Computed values

alpha-GaN, substitutional Ca impurity at the Ga site complexed with a substitutional Fe impurity at the Ga site, charge 0, spin 2, about Cs symmetry, nucleus: Ga with 4 N at 1.92 to 1.96 Å, 3.25 Å from the atom with the most spin, mean of 2 alike by HSE06 (remark: the sign means little, as η is near 1) => nuclear quadrupole coupling constant (NQCC) of gallium-69 15.0 MHz, electric field gradient asymmetry parameter 0.91